{"formula": "near-interface Hf_Ga in an a-HfO₂/a-InGaZnO₄ stack", "case": "1.1 Å deep in the a-InGaZnO₄ layer measured from interface 1, bonded to 5 O", "xc": "HISS", "remark": "one site in one model; shallow levels aren't counted", "thermodynamically stable charge state for all Fermi levels in the gap of amorphous InGaZnO₄ [e]": 1}